First-principles data

With HSE06 hybrid DFT, we obtain for the tantalum vanadium boride TaVB4 in P6/mmm a density of states within about 0.2 eV of the Fermi level of 0.314 states/eV per atom.
Calculations on ruthenium metal (Ru) in R-3m with HSE06 hybrid DFT yield a density of states within about 0.2 eV of the Fermi level of 0.669 states/eV per atom and a mean Fermi velocity of 6.713 10⁵ m/s.
Calculations on Sr2Y intermetallic in R-3m (on the lattice of Sr2Ca) with OFR2 yield a density of states within about 0.2 eV of the Fermi level of 2.455 states/eV per atom and a mean Fermi velocity of 1.607 10⁵ m/s.
With WC, we obtain for MnPd5 in Cmmm a density of states within about 0.2 eV of the Fermi level of 1.156 states/eV per atom, a spin polarisation near the Fermi level of 9.10 % and a largest spin moment on one atom of 3.934 μB.
Calculations on Ni2Au intermetallic in I4/mmm with rSCAN yield a density of states within about 0.2 eV of the Fermi level of 0.920 states/eV per atom, a mean Fermi velocity of 3.434 10⁵ m/s, a spin polarisation near the Fermi level of -66.66 % and a largest spin moment on one atom of 0.694 μB.
Calculations on Cu7In intermetallic in Fm-3m with revTPSS yield a density of states within about 0.2 eV of the Fermi level of 0.238 states/eV per atom.
With GGA-PBEsol, we obtain for the calcium lutetium gallium silicide CaLuGaSi in Amm2 a density of states within about 0.2 eV of the Fermi level of 0.692 states/eV per atom, a shear modulus (Hill average) of 47.09 GPa, a Young's modulus (Hill average) of 114.5 GPa, a Drude plasma energy (mean over directions) of 3.379 eV, a resistivity times mean free path, ρλ (mean over directions) of 15.68 10⁻¹⁶ Ω m² and a Poisson's ratio (Hill average) of 0.216.
Calculations on NbWSbP in Imm2 (on the lattice of NbWAsP) with r²SCAN+D3(BJ)-ATM yield a density of states within about 0.2 eV of the Fermi level of 0.353 states/eV per atom and a mean Fermi velocity of 5.426 10⁵ m/s.
Calculations on Zr6Nb intermetallic in R-3 with r2SCAN meta-GGA yield a density of states within about 0.2 eV of the Fermi level of 1.344 states/eV per atom.
With r2SCAN meta-GGA, we obtain for Y2PtAg intermetallic in Fm-3m a density of states within about 0.2 eV of the Fermi level of 0.608 states/eV per atom, a mean Fermi velocity of 5.762 10⁵ m/s, a shear modulus (Hill average) of 33.27 GPa, a Young's modulus (Hill average) of 89.55 GPa, an elastic constant C11 of 140.9 GPa and an elastic constant C12 of 74.81 GPa.
Calculations on Rh4Pt intermetallic in I4/m with GGA-PBEsol yield a density of states within about 0.2 eV of the Fermi level of 1.410 states/eV per atom, a shear modulus (Hill average) of 160.8 GPa, a Young's modulus (Hill average) of 408.3 GPa, an elastic constant C11 of 484.4 GPa, an elastic constant C12 of 186.9 GPa and an elastic constant C13 of 214.5 GPa.
With HISS, we obtain for CsCl-type VRu (+4.5% uniaxial strain along [111]) a density of states within about 0.2 eV of the Fermi level of 0.878 states/eV per atom, a mean Fermi velocity of 5.102 10⁵ m/s, an energy relative to the unstrained cell of -5.930 meV/atom and a uniaxial stress, positive in tension of 4.069 GPa.
Calculations on TaPd2Ni intermetallic in P4/mmm (-3.6% biaxial strain in the (001) plane, other dimensions held) with GGA-PBEsol yield a density of states within about 0.2 eV of the Fermi level of 1.582 states/eV per atom, a mean Fermi velocity of 1.963 10⁵ m/s, a largest spin moment on one atom of 0.000 μB, an energy relative to the unstrained cell of 66.42 meV/atom and a mean in-plane stress, positive in tension of -23.13 GPa.
Calculations on the strontium copper silver arsenide Sr3CuAg2As3 in R32 (at 6 GPa) with r²SCAN+D4 yield a density of states within about 0.2 eV of the Fermi level of 0.132 states/eV per atom.
With r2SCAN meta-GGA, we obtain for MnCuP4 in P2/m a density of states within about 0.2 eV of the Fermi level of 0.339 states/eV per atom.
Calculations on the zirconium niobium aluminum carbide Zr3NbAl2C2 in P3m1 with r2SCAN meta-GGA yield a density of states within about 0.2 eV of the Fermi level of 0.358 states/eV per atom.
Calculations on PtCoGeSi in Pmn21 with HSE06 hybrid DFT yield a density of states within about 0.2 eV of the Fermi level of 0.113 states/eV per atom.
With TM, we obtain for the calcium rhodium arsenide Ca2Rh3As in R-3m a density of states within about 0.2 eV of the Fermi level of 0.525 states/eV per atom.
Calculations on NbWSSe3 in P3m1 with DFT-LDA yield a density of states within about 0.2 eV of the Fermi level of 0.511 states/eV per atom.
Calculations on NbTaS3Te in P3m1 (on the lattice of NbVS3Te) with r²SCAN+D3(BJ) yield a density of states within about 0.2 eV of the Fermi level of 0.896 states/eV per atom.
Calculations on PtCu intermetallic in P4/mmm (on the lattice of PtPd) with HSE06 hybrid DFT yield a density of states within about 0.2 eV of the Fermi level of 0.427 states/eV per atom and a mean Fermi velocity of 7.456 10⁵ m/s.
With r²SCAN+rVV10, we obtain for NbRuIrCo intermetallic in Pmmm (+1.6% biaxial strain in the (001) plane) a density of states within about 0.2 eV of the Fermi level of 0.766 states/eV per atom, a mean Fermi velocity of 4.297 10⁵ m/s, an energy relative to the unstrained cell of 10.11 meV/atom and a mean in-plane stress, positive in tension of 7.128 GPa.
With HSE06 hybrid DFT, we obtain for Sr2Au3Ge in R-3m (+1.5% biaxial strain in the (0001) plane, other dimensions held) a density of states within about 0.2 eV of the Fermi level of 0.418 states/eV per atom, an energy relative to the unstrained cell of 4.517 meV/atom and a mean in-plane stress, positive in tension of 2.059 GPa.
Calculations on the titanium tantalum phosphide TiTaP in Pmmn (on the lattice of TiVP) with vdW-DF-cx yield a density of states within about 0.2 eV of the Fermi level of 0.465 states/eV per atom.
With r2SCAN meta-GGA, we obtain for TaPt intermetallic in P4/mmm a density of states within about 0.2 eV of the Fermi level of 0.515 states/eV per atom, a mean Fermi velocity of 6.606 10⁵ m/s, a shear modulus (Hill average) of 125.4 GPa, a Young's modulus (Hill average) of 325.4 GPa, an elastic constant C11 of 497.4 GPa and an elastic constant C12 of 109.4 GPa.
With GGA-PBEsol, we obtain for PtAu intermetallic in P-3m1 a density of states within about 0.2 eV of the Fermi level of 0.942 states/eV per atom, a mean Fermi velocity of 4.362 10⁵ m/s, a Drude plasma energy (mean over directions) of 6.600 eV, a Drude plasma energy (in the basal plane) of 6.838 eV, a Drude plasma energy (along c) of 6.096 eV and a resistivity times mean free path, ρλ (mean over directions) of 7.163 10⁻¹⁶ Ω m².
Calculations on CuIrGa2 in Fm-3m (on the lattice of LiIrGa2) with optB88-vdW yield a density of states within about 0.2 eV of the Fermi level of 0.397 states/eV per atom and a mean Fermi velocity of 8.003 10⁵ m/s.
With SCAN+rVV10, we obtain for the calcium rhodium nitride CaRhN in P42/mmc a density of states within about 0.2 eV of the Fermi level of 0.418 states/eV per atom.
Calculations on CuSbSe in Pmn21 with GGA-PBEsol yield a density of states within about 0.2 eV of the Fermi level of 0.334 states/eV per atom, a shear modulus (Hill average) of 23.17 GPa, a Young's modulus (Hill average) of 63.41 GPa, a Drude plasma energy (mean over directions) of 4.190 eV, a resistivity times mean free path, ρλ (mean over directions) of 18.68 10⁻¹⁶ Ω m² and a Poisson's ratio (Hill average) of 0.368.
Calculations on the titanium aluminum tin carbide Ti4AlSnC2 in P-6m2 with r2SCAN meta-GGA yield a density of states within about 0.2 eV of the Fermi level of 0.344 states/eV per atom.
With GGA-PBEsol, we obtain for Au3SbSeTe3 in R3m a density of states within about 0.2 eV of the Fermi level of 0.587 states/eV per atom, a shear modulus (Hill average) of 24.81 GPa, a Young's modulus (Hill average) of 65.21 GPa, an elastic constant C11 of 102.9 GPa, an elastic constant C12 of 51.58 GPa and an elastic constant C13 of 35.96 GPa.
With GGA-PBEsol, we obtain for YBaCuFeO5 in P4mm (+2% uniaxial strain along [001]) (remark: not the ground state) a density of states within about 0.2 eV of the Fermi level of 0.220 states/eV per atom, a spin polarisation near the Fermi level of -17.78 %, a largest spin moment on one atom of 3.262 μB, an energy relative to the unstrained cell of 1.355 meV/atom and a uniaxial stress, positive in tension of 1.712 GPa.